Calculated properties

Crystal, Symmetry, Case, Method, Remark, Result
monoclinic HfO2(001) fluorinated with 7.6 bridging F/nm², -, "recoil ejection of Hf from the surface, kick 50° from the outward normal at a random open azimuth to the Hf atom, which has 4 Hf-O and 2 Hf-F bonds to the surface and lies 1.13 Å below the highest atom, 1.06 nm² cell at 0 K", RPBE on r2SCAN geometries, not checked against measurements, frozen-atom removal energy (to take neutral Hf far away with every atom frozen) 22.88 eV
"hydroxylated anatase TiO2(001), with 4.7 terminal OH per nm²", -, "recoil ejection of H from the surface, PKA: outermost H with 1 H–O bond to the surface, direction: outward normal, cell: 1.28 nm², temperature: 0 K", r2SCAN meta-GGA, not checked against measurements, frozen-atom removal energy (to take neutral H far away with every atom frozen) 5.32 eV
glassy Hf2Si2O5N2, -, "reaction Hf-O + H2 → Hf-H + H-O of one molecule with one Hf-O bond, at one 2.11 Å bond picked for a low product, with the attacked Hf bonded to 4 O and 2 N, and the leaving O to 3 Hf at angles of 91° and 122° to the bond", r2SCAN+rVV10, a learned potential made the glass, "calculated gap of the cell at Γ (before the molecule comes) 3.14 eV; calculated gap of the cell at Γ (with the molecule beside it, before it reacts) 3.26 eV; calculated gap of the cell at Γ (at the transition state) 3.29 eV; calculated gap of the cell at Γ (in the product) 3.24 eV"
gaseous TaF2Cl2, -, name: dichlorodifluorotantalum, binary-encounter-Bethe (BEB) theory on G0W0 levels//ωB97X-D3(BJ), not checked against measurements, total electron-impact ionization cross section at 70 eV 13.0 Å²; total electron-impact ionization cross section at 100 eV 12.9 Å²; total electron-impact ionization cross section at 200 eV 10.6 Å²; total electron-impact ionization cross section at 500 eV 6.44 Å²; total electron-impact ionization cross section at 1000 eV 3.96 Å²
amorphous In-Ga oxide (In:Ga = 1:1), -, "In atom (bonded to 5 O; 3.10 Å from the defect) at an O vacancy with one H 2.6 Å away (charge -1; as H on metal; the missing O was bonded to 2 In and 1 Ga; the metals nearest to the vacant site are Ga at 1.6 Å, In at 1.9 Å, In at 2.0 Å, Ga at 3.6 Å and In at 3.7 Å)", r2SCAN meta-GGA, "not checked against measurements; a learned potential made the glass; metals trap two of the electrons, and in HSE06 such forms are almost never as stable as charge +1; without the cell's charged background, about 0.2 eV higher per unit of positive charge; with the core hole its sign may differ", initial-state In 1s binding-energy shift (relative to its element's mean in the defect-free film) -0.05 eV; initial-state In 1s binding-energy shift (relative to the same atom without the defect) -0.14 eV
β-Ga2O3, -, "Be-Cl pair (Be_{Ga}–Cl_{O}), charge +1, spin 1/2, on the Ga site with 4 O at a mean 1.84 Å and the O site with 3 Ga at a mean 1.91 Å, about C1 symmetry, nucleus: Ga with 4 O at 1.82 to 1.94 Å, 1.94 Å from the atom with the most spin", DD-PBE0 on HSE06 geometries, "the sign means little, as η is near 1", quadrupole coupling eQVzz/h of ⁶⁹Ga 30.1 MHz
MgO, Fm-3m, "F on O's site next to a vacancy of Mg, charge 0, spin 1/2, about C4v symmetry, nucleus: O with 5 Mg at 2.14 to 2.23 Å, with the most spin", DD-PBE0 on HSE06 geometries, "HSE06, which gave the structure, may spread the hole too far", isotropic ¹⁷O hyperfine coupling a -53.2 MHz; axial ¹⁷O hyperfine coupling b (A∥ = a + 2b) -125 MHz; quadrupole coupling eQVzz/h of ¹⁷O -15.9 MHz; net spin on the atom (in its Voronoi cell) 0.849 electrons
In-Ga-O in the amorphous phase (In:Ga at. ratio 1:2), -, "Ga atom (neighbours O at 1.80, 1.80 and 1.85 Å; nearest metal Ga at 3.18 Å; 1.88 Å from the defect) at an O vacancy with one H 3.7 Å away (charge 0; as H on metal; the missing O was bonded to 3 Ga; the metals nearest to the vacant site are Ga at 1.8 Å, Ga at 1.9 Å, In at 2.7 Å, Ga at 2.9 Å and Ga at 3.8 Å)", HSE06 on r2SCAN geometries, a learned potential made the glass; this form is never the stable one in HSE06, net s spin on the atom (in its PAW sphere) 0.014 electrons; net p spin on the atom (in its PAW sphere) 0.022 electrons; net d spin on the atom (in its PAW sphere) 0.009 electrons
the second transition state in the aqueous cleavage of the Ti-O bond of Ti(OH)3-OTi(OH)3 (a cluster model of TiO2) by HF2⁻, -, "6 further explicit waters, etchant at 1 mol/L, a path on which the metal first binds the new group; at this point: Ti-F forms", B3LYP-D4/C-PCM, -, Ti-O distance (bond to the leaving group) 1.893 Å; magnitude of the imaginary frequency 63 cm-1; Ti-F distance (forming bond) 3.030 Å; angle between the forming bond and the bond to the leaving group 72 degrees
Re, P63/mmc, "under uniaxial tension along [10-10], all other stress components relaxed", r2SCAN meta-GGA, "in r2SCAN the structure is unstable, or nearly so, even before it's strained", "shortest Re-Re distance (among the unstrained crystal's neighbours, at the highest stress) 2.66 Å; longest Re-Re distance (among the unstrained crystal's neighbours, at the highest stress) 3.27 Å"
"initially bare wurtzite ZnO(10-10), then modified (O replaced by 2 F: 6.0 per nm²)", -, "recoil ejection of ZnF from the surface, kick along the outward normal to the group ZnF as a whole with ligands that it shared with its neighbours, which has 1 Zn-O, 2 Zn-F and 1 F-Zn bonds to the surface and whose Zn lies 0.75 Å below the highest atom, 1.34 nm² cell at 0 K", RPBE on r2SCAN geometries, not checked against measurements, frozen-atom removal energy (to take neutral ZnF far away with every atom frozen) 6.54 eV
a-In–Ga–Zn–O with cation ratio In:Ga:Zn = 1:2:1, -, "In atom (bonded to 6 O; 3.84 Å from the defect) at an O vacancy with one H 3.9 Å away (charge -1; as H on metal; the missing O was bonded to 1 In, 2 Ga and 1 Zn; the metals nearest to the vacant site are Ga at 1.8 Å, In at 2.0 Å, In at 2.2 Å, Zn at 2.5 Å and In at 3.2 Å)", HSE06 on r2SCAN geometries, "such values missed their lab check, which had only other elements; a learned potential made the glass; the structure isn't a minimum in HSE06; metals trap two of the electrons, and in HSE06 such forms are almost never as stable as charge +1", quadrupole coupling C_Q of ¹¹⁵In 134 MHz
TiAlN2, I41/amd, "B interstitial defect, energetically preferred site, B with 3 N and 1 Al neighbors, B2H6 as the B source, H2 released", r2SCAN meta-GGA, not checked against measurements, solution energy (without zero-point energy) 5.95 eV; solution energy (with zero-point energy) 5.66 eV
bixbyite In2O3, Ia-3, "Mg on In's site next to Zn on In's site, charge 0, on the In site with 6 O at 2.13 to 2.23 Å, atom: Zn with 5 O at 1.99 to 2.20 Å, part of the defect", r2SCAN meta-GGA, -, Bader charge of Zn (ground state) 1.33 e
CCHCHCHCHC adsorbed on Ir(111) precovered with 3.9 N per nm², -, 1.03 nm² cell, RPBE//rev-vdW-DF2, "the same calculation in rev-vdW-DF2 missed its lab check on clean surfaces; the layer rearranges into a higher form than its reference, and a lower one may exist", formation energy (against CH4(g) and H2(g)) 8.53 eV; change in adsorption energy from the clean surface (positive if weaker) 1.02 eV
reaction HfCp2(NH)Cl* + H* → HfCp2(NH)* + HCl* on Hf/N-terminated HfN(100), -, -, harmonic transition-state theory on RPBE//rev-vdW-DF2, "the barrier may be far too high, as the path may not begin at the reactant's lowest pose; the path's real top is probably higher; probably too high; only an estimate, as no saddle converged; a reactant or product has no intact minimum", "log10 of the forward rate constant in s⁻¹ (200 °C, per site at unit coverages) -11.4; log10 of the forward rate constant in s⁻¹ (300 °C, per site at unit coverages) -6.6; log10 of the forward rate constant in s⁻¹ (400 °C, per site at unit coverages) -3.3"